{"formula": "RhAl3", "sg": "P42/mnm", "case": "Rh-site Ir, 1 in 8", "xc": "LAK", "DOS near E_F (about ±0.4 eV) [states/eV per atom]": 0.199}
{"formula": "ordered GeS1.5Se0.5", "sg": "Cm", "case": "S-site P (site 2 of 3), 8.33% P", "xc": "rVV10", "total magnetization of the cell [μ_B]": 1, "largest on-site spin moment [μ_B]": 0.399}